RPBE ΔSCF on r²SCAN+rVV10 geometries predicts that a surface Mo atom (bonded to O and 10 Mo, and to I of the adsorbate; 1.1 Å below the adsorbate-free surface's top heavy atom) beside intact adsorbed EtI on Mo(110), with half a layer of O in threefold hollows (2×1) (coverage 0.89 per nm²) (remark: its lab check passed, but had no case like this) has a Mo 3d5/2 binding energy (referenced to the Fermi level, calibrated to one measured line) of 228.05 eV and a XPS chemical shift of Mo 3d5/2 from the substrate component of 0.15 eV.